DFT results

Q: What does r²SCAN+rVV10 give for BiCdO2I [P4/nmm]?
A: The E_f is -0.98 eV/atom.

Task: estimate the r²SCAN+rVV10 result for K2HgTe [Fm-3m].
Answer: E_f -0.90 eV/atom

Q: What does r²SCAN+rVV10 give for Cd(OH)2·4H2O [P1]?
A: The E_f is -1.06 eV/atom.

Q: What does r²SCAN give for TiNb4SiB2 [I4/mcm]?
A: The E_f is -0.71 eV/atom.

Task: estimate the r²SCAN result for cubic barium stannate.
Answer: E_f -2.46 eV/atom

In the lab, VB2 (hexagonal, P6/mmm) shows a formation enthalpy of -203.9 kJ/mol.
Task: estimate the r²SCAN result for VB2 [P63/mmc].
Answer: E_f -0.68 eV/atom

Task: estimate the r²SCAN result for RuP4 (ruthenium tetraphosphide) [C2/c].
Answer: E_f -0.48 eV/atom

Q: What does r²SCAN give for Zn2Ni3RuO8 [R-3m]?
A: The E_f is -1.31 eV/atom.